Calculated properties

Calculations on the gas-phase protolysis SiHCl2F + HF → SiHClF2 + HCl with transition-state theory with Eckart tunneling on r²SCAN-D4//ωB97X-D3(BJ) (remark: the same calculation in ωB97M-V missed its lab check on rates) yield a log10 of the bimolecular rate constant in cm³/(molecule·s) at 100 °C (high-pressure limit) of -25.9, a log10 of the bimolecular rate constant in cm³/(molecule·s) at 200 °C (high-pressure limit) of -23.2, a log10 of the bimolecular rate constant in cm³/(molecule·s) at 300 °C (high-pressure limit) of -21.4 and a log10 of the bimolecular rate constant in cm³/(molecule·s) at 400 °C (high-pressure limit) of -20.2.
With RPBE//r²SCAN+rVV10, we obtain for the reaction O-SnBr3* + H2O → O-SnBr2(OH)* + HBr (co-reactant's ligand exchange; following O-H* + SnBr4 → O-SnBr3* + HBr; the grafted Sn is bonded to three O of the surface) on amorphous InGaZnO4 with 6.9 OH per nm² (1.16 nm² cell) (remark: r2SCAN+rVV10 missed its lab check on barriers; a lower path may exist; one patch of a glass that a learned potential made; other bonds change too; the barrier may be largely the molecule's release from another site; the saddle may be that of another motion) an Ea, largest rise from a local minimum to a saddle point of 1.54 eV, an ETS − E(separated reactants) of 0.92 eV, an Eb,rev from an intermediate state of 0.63 eV and an overall reaction barrier, maximum energy rise from any state to a subsequent state, including product desorption of 1.54 eV.
With a mean-field microkinetic model on r²SCAN+rVV10//rev-vdW-DF2 (worse than guessing on published processes), we obtain for thermal ALD of Ir on Ir(211) from Ir(hfac)(CO)2, then HCOOH (doses: 10 Pa for 2 s then 100 Pa for 10 s, with 5 s purges, hfac: hexafluoroacetylacetonate) (remark: this model missed its lab check; every site acts as a step edge in the model; the precursor already loosens a ligand as it lands; the model has no sink for the precursor's carbon, so any that stays limits growth; no growth of Ir, with solid C favoured; that may be false, as this functional puts deposition too far uphill) a net Ir atom uptake per ALD cycle at 100 °C of 0.00 atoms/nm² and a net Ir atom uptake per ALD cycle at 200 °C of 0.056 atoms/nm².
With ωB97M-V//ωB97X-D3(BJ), we obtain for the gas-phase dissociation Hf(NMe2)3(OSiH3)⁻ → Hf(NMe2)3 + SiH3O⁻ (remark: not checked against measurements; the ion is at best metastable) a 0 K dissociation energy of 2.47 eV.
With r²SCAN+rVV10 on rescaled rev-vdW-DF2 geometries, we obtain for surface-bound atomic phosphorus on rhodium (111) (1.8 P atoms per nm², energetically preferred site) (remark: the same calculation in rev-vdW-DF2 missed its lab check on pure metals; the slab may have a lower magnetic state) a P adsorbate formation energy relative to PH3(g) less 3/2 H2(g) (negative means exothermic) of -2.34 eV.
With rev-vdW-DF2//r²SCAN+rVV10, we obtain for the reaction Mn(Me2amd)* + Cl* → Mn vacancy + MnCl(Me2amd)(g) (Me2amd = N,N'-dimethylacetamidinate) at a top Mn atom (originally bonded to 5 Cl) on MnCl2(10-14) (1.58 nm² cell) (remark: not checked against measurements) an energy required for desorption of the etch product of 2.26 eV.
Calculations on a free-standing (010) film of 12 cation layers cut from θ (C2/m) Al2O3 (indexed on a 11.8 × 2.9 × 5.6 Å cell, bare) with one-shot HSE06 on r²SCAN+rVV10 orbitals and geometries (remark: not checked against measurements; the k-mesh can miss a band edge) yield a mean IE of the two faces of 8.13 eV, an electron affinity χ (two-surface average) of 3.35 eV and a theoretical band gap (counting any surface states) of 4.77 eV.
With ωB97M-V/SMD//B3LYP-D4, we obtain for the H3O⁺-assisted cleavage of the Si–N bond of Si(NHSiH3)F2-NHSiH3 (a Si3N4 model cluster) by H3PO4 in water (microsolvated by 3 additional H2O, c(preassociated etchant) = 1 mol/L, competing associative path, not the lowest path found) (remark: this method missed its lab check; ωB97M-V's Si-N barriers are far below those from measured etch rates) a Δ‡G at 25 °C (greatest increase from the reactants or any preceding local minimum) of 54.9 kJ mol⁻¹.